DFT results

With r2SCAN+rVV10 with HSE06 band edges, we obtain for MoSe2(0001) [P63/mmc] deposited on CdSe(0001)A [P63mc] a valence-band edge of the film above that of the substrate of 0.116 eV and a conduction-band edge of the film above that of the substrate of 0.0596 eV. With r2SCAN+rVV10 with HSE06 band edges, we obtain for CdBr2(0001) [P63mc] [4H polytype] deposited on MoTe2(0001) [P63/mmc], coincidence cell 2 a valence-band edge of the film above that of the substrate of -2.72 eV and a conduction-band edge of the film above that of the substrate of -0.0436 eV. Calculations on P-4m2 AlInP2(100) [zincblende (110)] on R-3m CdCN2(01-12), fit 3 with r2SCAN+rVV10 with HSE06 band edges yield a valence-band edge of the film above that of the substrate of 1.04 eV and a conduction-band edge of the film above that of the substrate of -0.375 eV. With r2SCAN+rVV10 with HSE06 band edges, we obtain for Sr4P2O(001) [I4/mmm] deposited on CdO(100) [Fm-3m] a valence-band edge of the film above that of the substrate of 1.34 eV and a conduction-band edge of the film above that of the substrate of 2.37 eV. With r2SCAN+rVV10 with HSE06 band edges, we obtain for Mg2Ge(111) [Fm-3m] deposited on GaAs(111)B [F-43m], coincidence cell 2 a valence-band edge of the film above that of the substrate of -0.468 eV and a conduction-band edge of the film above that of the substrate of -1.35 eV. Calculations on CaCl2(010) [Pnnm] deposited on Bi4Si3O12(110) [I-43d] with r2SCAN+rVV10 with HSE06 band edges yield a valence-band edge of the film above that of the substrate of -0.263 eV and a conduction-band edge of the film above that of the substrate of 1.95 eV. Calculations on Fm-3m LiF(100) on F-43m SiGe(110) with r2SCAN+rVV10 with HSE06 band edges yield a valence-band edge of the film above that of the substrate of -4.45 eV and a conduction-band edge of the film above that of the substrate of 6.39 eV. Calculations on BaSiF6(11-20) [R-3m] deposited on RbLuSe2(10-14) [R-3m] with r2SCAN+rVV10 with HSE06 band edges yield a valence-band edge of the film above that of the substrate of -5.57 eV and a conduction-band edge of the film above that of the substrate of 2.09 eV. Calculations on MoO3(100) [Pnma] deposited on SnSb2Te4(0001) [R-3m] with r2SCAN+rVV10 with HSE06 band edges yield a valence-band edge of the film above that of the substrate of -2.62 eV and a conduction-band edge of the film above that of the substrate of 0.369 eV. Calculations on ZnIn2Te4(100) [I-4] deposited on SrS2(001) [I4/mcm] with r2SCAN+rVV10 with HSE06 band edges yield a valence-band edge of the film above that of the substrate of -0.0728 eV and a conduction-band edge of the film above that of the substrate of -1.00 eV. With r2SCAN+rVV10 with HSE06 band edges, we obtain for Sr2B2O5(100) [P21/c] deposited on CaF2(110) [Fm-3m], coincidence cell 2 a valence-band edge of the film above that of the substrate of 3.08 eV and a conduction-band edge of the film above that of the substrate of -0.245 eV. Calculations on Pb2ZrTiO6(110) [I4mm] [perovskite (100)] deposited on Sr2Ta2O7(010) [Cmcm], coincidence cell 2 with r2SCAN+rVV10 with HSE06 band edges yield a valence-band edge of the film above that of the substrate of 1.70 eV.